Calculated properties

| crystal | space group | functional | result |
|---|---|---|---|
| Hf4ZrTi3S16 | No. 164 | PBE+D3(BJ) | elastic stiffness c44 13.96 GPa; highest Γ-point phonon frequency of the simulation cell 353.4 cm^-1 |
| Zr3MoN4 | No. 187 | MACE-MPA-0 (machine-learned potential) | elastic stiffness c44 111.2 GPa; Poisson's ratio νH in the Hill approximation 0.270; polycrystalline longitudinal sound velocity 7.184 km s⁻¹; vt (polycrystal) 4.033 km s⁻¹; θD^el 587.1 K |
| MgZnSn2O6 | No. 146 | rigid-ion Morse (force field) | elastic stiffness c44 47.23 GPa; highest Γ-point phonon frequency of the simulation cell 753.4 cm^-1; Poisson's ratio νH in the Hill approximation 0.312; polycrystalline longitudinal sound velocity 6.159 km s⁻¹; vt (polycrystal) 3.222 km s⁻¹; θD^el 477.7 K |
| Na2TeO3 | P-3 | MACE-MPA-0 (machine-learned potential) | elastic stiffness c44 7.44 GPa; highest Γ-point phonon frequency of the simulation cell 713.5 cm^-1; Poisson's ratio νH in the Hill approximation 0.281; polycrystalline longitudinal sound velocity 3.665 km s⁻¹; vt (polycrystal) 2.022 km s⁻¹; θD^el 267.8 K |